With r²SCAN+U, we obtain for Li4PbNiO6 (space group No. 5) a hole mass (at 3° from c) of 1.9 m_e, a hole mass (along b) of 2.3 m_e and a hole mass (at 3° from the normal to the bc plane) of 3.9 m_e.

Calculations on UO2I (space group No. 63) with r²SCAN+rVV10 yield a hole mass (along a) of 0.87 m_e and a hole mass (along c) of 3.8 m_e.

Calculations on C14H10ClNO3S (space group No. 2) with r²SCAN+rVV10 yield a hole mass (along [110]) of 2.3 m_e and a hole mass (at 3° from [1−10]) of 6.1 m_e.

With r2SCAN, we obtain for Mn2P2S7 (space group No. 5) a hole mass (at 2° from a) of 1.7 m_e, a hole mass (along b) of 2.0 m_e and a hole mass (at 2° from the normal to the ab plane) of 19 m_e.

With r2SCAN, we obtain for BeP2 (space group P21/c) a hole mass (along c) of 0.21 m_e, a hole mass (normal to the bc plane) of 0.66 m_e and a hole mass (along b) of 3.7 m_e.

With r2SCAN, we obtain for Tl2HfF6 (space group No. 164) a hole mass (in the ab plane) of 1.9 m_e and a hole mass (along c) of 2.5 m_e.

Calculations on C26H34Cl4NOPPd (space group No. 1) with r²SCAN+rVV10 yield a hole mass (at 9° from a) of 38 m_e.

With r²SCAN+rVV10, we obtain for Cu2PS5 (space group No. 1) a hole mass (at 15° from a) of 1.5 m_e, a hole mass (at 15° from [111]) of 1.6 m_e and a hole mass (at 16° from [01−1]) of 5.9 m_e.

With r2SCAN, we obtain for KAg5Cl6 (space group C2/m) a hole mass (at 7° from [10−1]) of 1.0 m_e, a hole mass (at 7° from [101]) of 2.6 m_e and a hole mass (along b) of 3.5 m_e.

Calculations on Ti3V5O16 (space group No. 8) with r²SCAN+U yield a hole mass (along b) of 4.1 m_e, a hole mass (along [101]) of 9.2 m_e and a hole mass (at 6° from [10−1]) of 34 m_e.

With r²SCAN+rVV10, we obtain for C2H2N6 (space group P21/c) a hole mass (at 4° from a) of 1.1 m_e and a hole mass (at 4° from the normal to the ab plane) of 9.0 m_e.

With r²SCAN+rVV10, we obtain for KHgBrF2 (space group No. 11) a hole mass (along a) of 3.6 m_e, a hole mass (along b) of 5.9 m_e and a hole mass (normal to the ab plane) of 48 m_e.

With r²SCAN+rVV10, we obtain for NbBr5 (space group No. 2) a hole mass (at 9° from a) of 2.2 m_e, a hole mass (at 20° from [110]) of 2.5 m_e and a hole mass (at 3° from the normal to the ab plane) of 9.0 m_e.

With r²SCAN+rVV10, we obtain for La3CI5 (space group No. 2) a hole mass (at 13° from b) of 0.56 m_e, a hole mass (at 26° from [10−1]) of 2.8 m_e and a hole mass (at 13° from the normal to the bc plane) of 4.9 m_e.

Calculations on Na2ZnSe2 (space group No. 72) with r2SCAN yield a hole mass (along c) of 1.2 m_e, a hole mass (along b) of 1.4 m_e and a hole mass (along a) of 1.7 m_e.

With r2SCAN, we obtain for NaGd(SeO4)2 (space group No. 2) a hole mass (at 21° from the normal to the ab plane) of 3.7 m_e, a hole mass (at 15° from [111]) of 6.7 m_e and a hole mass (at 13° from [1−10]) of 46 m_e.

With r²SCAN+rVV10, we obtain for KBiP2Se6 (space group P21) a hole mass (at 19° from c) of 0.94 m_e, a hole mass (along b) of 3.4 m_e and a hole mass (at 19° from the normal to the bc plane) of 4.0 m_e.

Calculations on RbAgCoBr4 (space group No. 11) with r²SCAN+U+rVV10 yield a hole mass (along b) of 0.85 m_e and a hole mass (along c) of 35 m_e.

With r²SCAN+rVV10, we obtain for NiTeSe2 (space group P21) a hole mass (at 14° from the normal to the bc plane) of 0.72 m_e, a hole mass (along b) of 2.0 m_e and a hole mass (at 14° from c) of 3.1 m_e.

Calculations on Ba2US6 (space group No. 137) with r²SCAN+rVV10 yield a hole mass (in the ab plane) of 1.9 m_e.

Calculations on MgCO3 (space group No. 62) with r2SCAN yield a hole mass (along b) of 2.7 m_e, a hole mass (along c) of 9.1 m_e and a hole mass (along a) of 11 m_e.

With r2SCAN, we obtain for Ca5As3F (space group No. 140) a hole mass (in the ab plane) of 0.37 m_e and a hole mass (along c) of 1.8 m_e.

With r²SCAN+rVV10, we obtain for Ba2CdTe3 (space group No. 62) a hole mass (along c) of 0.63 m_e, a hole mass (along a) of 0.89 m_e and a hole mass (along b) of 2.1 m_e.

Calculations on ZnIn2Se2S2 (space group No. 1) with r²SCAN+rVV10 yield a hole mass (at 19° from c) of 0.29 m_e, a hole mass (at 14° from the normal to the bc plane) of 1.2 m_e and a hole mass (at 19° from the normal to the ac plane) of 3.1 m_e.